Calculated properties

* diamond cubic silicon in Fd-3m, Co<sub>i</sub> defect, charge +1, spin 1, about Td symmetry, nucleus: Si with 4 Si at 2.35 to 2.36 Å, 4.78 Å from the atom with the most spin, mean of 4 alike: DD-PBE0 on HSE06 geometries (remark: the isotropic part lacks core polarization) isotropic ²⁹Si hyperfine parameter A<sub>iso</sub> 2.63 MHz, axial component b of the ²⁹Si hyperfine tensor (A∥ = a + 2b) 0.01 MHz